Within r2SCAN+rVV10//rev-vdW-DF2, the reaction HI* + O* → OH* + I* on Si/Ti-terminated Ti5Si3(0001) (remark: not checked against measurements; run without spin, with rev-vdW-DF2's change with spin added; the program warned about an electronic state; an adsorbed atom has sunk below the surface) is found to have a reaction energy for separately adsorbed reactants and products of -1.17 eV.
Within optB88-vdW//rev-vdW-DF2, the surface reaction CH3CH2CH2_ads → CH3CHCH2_ads + H_ads on RuAl(110), Al/Ru termination (remark: not checked against measurements) is found to have a reaction energy for separately adsorbed reactants and products of -0.47 eV.
The reaction Ta-N + HCl → Ta-Cl + H-N of one molecule with one Ta-N bond in non-crystalline Ta3N5 (breaking one 1.92 Å bond, chosen for its low saddle-point energy, between an attacked Ta with 5 N ligands and a leaving N linking 3 Ta at 104° and 141° to the bond) was studied in r2SCAN+rVV10 (remark: this method missed its lab check on reaction energies; a learned potential made the glass; other bonds change too; the search is unsure in glasses with a metal; the molecule falls apart with no barrier; the attacked bond doesn't fully break), where its energy change on reaction, starting from the free gas and the gas-free glass (negative when favoured) equals 0.09 eV.
the reaction Ru(PF3)2* → Ru(PF3)* + PF3* on Ru/Si-terminated CsCl-type RuSi(110) precovered with 14.4 Si per nm² (0.97 nm² cell) was studied in optB88-vdW//rev-vdW-DF2 (remark: this method puts whole depositions too far uphill; the surface itself rearranges; the layer rearranges into a higher form than its reference, and a lower one may exist; an adsorbed state may be short-lived), where its reaction energy for separately adsorbed reactants and products equals 0.63 eV.